Formula & Symmetry & Method & Result \\
\hline
tetragonal Sc2La2SrO7 & I4/mmm & r2SCAN with spin–orbit coupling & valence-band spin-splitting energy 0.00 meV; valence-band spin-splitting constant 0.00 eV Å; conduction-electron spin splitting 0.00 meV; conduction-band spin-splitting coefficient α 0.00 eV Å \\
tetragonal HfRbCs2OF5 & I4mm & r2SCAN with spin–orbit coupling & valence-band spin-splitting energy 0.00 meV; conduction-electron spin splitting 0.00 meV \\
Pb5(PO4)3Br & P63/m & r2SCAN with spin–orbit coupling & valence-band spin-splitting energy 0.00 meV; valence-band spin-splitting constant 0.00 eV Å; conduction-electron spin splitting 0.00 meV; conduction-band spin-splitting coefficient α 0.00 eV Å \\
rhombohedral TlAlB2O6 & R-3 & r2SCAN with spin–orbit coupling & valence-band spin-splitting energy 0.00 meV; valence-band spin-splitting constant 0.00 eV Å; conduction-electron spin splitting 0.00 meV; conduction-band spin-splitting coefficient α 0.00 eV Å \\
monoclinic NbPbRbS4 & P21/m & r2SCAN with spin–orbit coupling & valence-band spin-splitting energy 0.00 meV; valence-band spin-splitting constant 0.00 eV Å; conduction-electron spin splitting 0.00 meV; conduction-band spin-splitting coefficient α 0.00 eV Å \\
tetragonal Zn2AsBr & I-42d & r2SCAN with spin–orbit coupling & valence-band spin-splitting energy 24 meV; conduction-electron spin splitting 0.00 meV \\
orthorhombic V2Pd3S8 & Pbam & r2SCAN with spin–orbit coupling & valence-band spin-splitting energy 0.00 meV; valence-band spin-splitting constant 0.00 eV Å; conduction-electron spin splitting 0.00 meV; conduction-band spin-splitting coefficient α 0.00 eV Å \\
NH4NO3 & P-421m & r2SCAN with spin–orbit coupling & valence-band spin-splitting energy 0.00 meV; conduction-electron spin splitting 0.00 meV \\
rhombohedral Ce3NaRb3S8 & R-3m & r2SCAN with spin–orbit coupling & valence-band spin-splitting energy 0.00 meV; valence-band spin-splitting constant 0.00 eV Å; conduction-electron spin splitting 0.00 meV; conduction-band spin-splitting coefficient α 0.00 eV Å \\
monoclinic C8H9NO2 & P21/c & r2SCAN with spin–orbit coupling & valence-band spin-splitting energy 0.00 meV; valence-band spin-splitting constant 0.00 eV Å; conduction-electron spin splitting 0.00 meV; conduction-band spin-splitting coefficient α 0.00 eV Å \\
triclinic C26H30Cl2F2N4O2Pd & P-1 & r2SCAN with spin–orbit coupling & valence-band spin-splitting energy 0.00 meV; valence-band spin-splitting constant 0.00 eV Å; conduction-electron spin splitting 0.00 meV; conduction-band spin-splitting coefficient α 0.00 eV Å \\
orthorhombic Ti2Ca3O7 & Cmcm & r2SCAN with spin–orbit coupling & valence-band spin-splitting energy 0.00 meV; valence-band spin-splitting constant 0.00 eV Å; conduction-electron spin splitting 0.00 meV; conduction-band spin-splitting coefficient α 0.00 eV Å \\
Sr2CdBiSb & Cmc21 & r2SCAN with spin–orbit coupling & valence-band spin-splitting energy 0.00 meV; valence-band spin-splitting constant 0.17 eV Å; conduction-electron spin splitting 0.00 meV; conduction-band spin-splitting coefficient α 0.42 eV Å \\
monoclinic Ga2Cu2SeS3 & C2 & r2SCAN with spin–orbit coupling & valence-band spin-splitting energy 1 meV; valence-band spin-splitting constant 0.08 eV Å; conduction-electron spin splitting 1 meV; conduction-band spin-splitting coefficient α 0.13 eV Å \\
monoclinic BaCu2SnS4 (barium copper tin sulfide) & C2 & r2SCAN with spin–orbit coupling & valence-band spin-splitting energy 0.00 meV; valence-band spin-splitting constant 0.07 eV Å; conduction-electron spin splitting 0.00 meV \\
Na2Pb2O3 & C2/m & r2SCAN with spin–orbit coupling & valence-band spin-splitting energy 0.00 meV; valence-band spin-splitting constant 0.00 eV Å; conduction-electron spin splitting 0.00 meV; conduction-band spin-splitting coefficient α 0.00 eV Å \\
trigonal Ra2NH & P-3m1 & r2SCAN with spin–orbit coupling & valence-band spin-splitting energy 0.00 meV; valence-band spin-splitting constant 0.00 eV Å; conduction-electron spin splitting 0.00 meV; conduction-band spin-splitting coefficient α 0.00 eV Å \\
orthorhombic BiLi4Cs2Sb & Pmm2 & r2SCAN with spin–orbit coupling & valence-band spin-splitting energy 0.00 meV; valence-band spin-splitting constant 0.12 eV Å; conduction-electron spin splitting 0.00 meV; conduction-band spin-splitting coefficient α 0.15 eV Å \\
orthorhombic InLaBa2O5 & Cmc21 & r2SCAN with spin–orbit coupling & valence-band spin-splitting energy 44 meV; conduction-electron spin splitting 0.00 meV \\
BaAl2(CO3)2(OH)4·3H2O & P-1 & r2SCAN with spin–orbit coupling & valence-band spin-splitting energy 0.00 meV; valence-band spin-splitting constant 0.00 eV Å; conduction-electron spin splitting 0.00 meV; conduction-band spin-splitting coefficient α 0.00 eV Å \\
α-HgI2 & P42/nmc & r2SCAN with spin–orbit coupling & valence-band spin-splitting energy 0.00 meV; valence-band spin-splitting constant 0.00 eV Å; conduction-electron spin splitting 0.00 meV; conduction-band spin-splitting coefficient α 0.00 eV Å \\
monoclinic GaTlNa2Br4 & P2/m & r2SCAN with spin–orbit coupling & valence-band spin-splitting energy 0.00 meV; valence-band spin-splitting constant 0.00 eV Å; conduction-electron spin splitting 0.00 meV; conduction-band spin-splitting coefficient α 0.00 eV Å \\
C2H5O3Re & P21/c & r2SCAN with spin–orbit coupling & valence-band spin-splitting energy 0.00 meV; valence-band spin-splitting constant 0.00 eV Å; conduction-electron spin splitting 0.00 meV; conduction-band spin-splitting coefficient α 0.00 eV Å \\
orthorhombic Li2B2S5 & Cmcm & r2SCAN with spin–orbit coupling & valence-band spin-splitting energy 0.00 meV; valence-band spin-splitting constant 0.00 eV Å; conduction-electron spin splitting 0.00 meV; conduction-band spin-splitting coefficient α 0.00 eV Å \\